DFT results

Fe$_2$(SeO$_4$)$_3$ (space group R-3) was studied in r2SCAN+U, where its per-axis rms displacement of Fe atoms from equilibrium at 0 K equals 0.042 Å, its per-axis rms displacement of Se atoms from equilibrium at 0 K equals 0.036 Å and its per-axis rms displacement of O atoms from equilibrium at 0 K equals 0.065 Å. Within r²SCAN, CrBe$_{12}$ (space group I4/mmm) is found to have a per-axis rms displacement of Cr atoms from equilibrium at 0 K of 0.039 Å and a per-axis rms displacement of Be atoms from equilibrium at 0 K of 0.063 Å. Within r²SCAN, LaCrAsO (space group P4/nmm) is found to have a per-axis rms displacement of La atoms from equilibrium at 0 K of 0.033 Å, a per-axis rms displacement of Cr atoms from equilibrium at 0 K of 0.047 Å, a per-axis rms displacement of As atoms from equilibrium at 0 K of 0.044 Å and a per-axis rms displacement of O atoms from equilibrium at 0 K of 0.057 Å. Np(PO$_4$)F (space group P2$_1$/c) was studied in r²SCAN, where its per-axis rms displacement of Np atoms from equilibrium at 0 K equals 0.027 Å, its per-axis rms displacement of P atoms from equilibrium at 0 K equals 0.039 Å, its per-axis rms displacement of O atoms from equilibrium at 0 K equals 0.061 Å and its per-axis rms displacement of F atoms from equilibrium at 0 K equals 0.070 Å. Sr$_5$CaO$_6$ (space group C2/m) was studied in r²SCAN, where its per-axis rms displacement of Sr atoms from equilibrium at 0 K equals 0.038 Å, its per-axis rms displacement of Ca atoms from equilibrium at 0 K equals 0.048 Å and its per-axis rms displacement of O atoms from equilibrium at 0 K equals 0.061 Å. Within r²SCAN, AgHg3SbO6 (space group R-3c) is found to have a per-axis rms displacement of Ag atoms from equilibrium at 0 K of 0.067 Å, a per-axis rms displacement of Hg atoms from equilibrium at 0 K of 0.037 Å, a per-axis rms displacement of Sb atoms from equilibrium at 0 K of 0.032 Å and a per-axis rms displacement of O atoms from equilibrium at 0 K of 0.061 Å. HfFe$_2$Si$_2$ (space group Pbcm) was studied in r²SCAN, where its per-axis rms displacement of Hf atoms from equilibrium at 0 K equals 0.029 Å, its per-axis rms displacement of Fe atoms from equilibrium at 0 K equals 0.039 Å and its per-axis rms displacement of Si atoms from equilibrium at 0 K equals 0.046 Å. CaO$_2$ (space group Pna2$_1$) was studied in r²SCAN, where its per-axis rms displacement of Ca atoms from equilibrium at 0 K equals 0.046 Å and its per-axis rms displacement of O atoms from equilibrium at 0 K equals 0.060 Å.